Within PET-OMAD-S (machine-learned potential), Zn2ZrN2 (P-3m1, trigonal) (at the lattice parameters of Mg2ZrN2) is found to have a lowest zone-centre optic mode frequency (negative when imaginary) of -67.28 cm^-1. FrLi3S2 (P-3m1, trigonal) was studied in SCAN+rVV10, where its mean atomic volume equals 32 Å³/atom.